Calculated properties

compound & space group & functional & result \\
\hline
SnSiGe2 & P-4m2 & PET-OMAD-S (machine-learned potential) & atomic volume 24.6 A^3/atom \\
AlBN$_{2}$ & P3m1 & GW (G0W0@PBE) & calculated direct gap E$_{g}$,dir 6.652 eV \\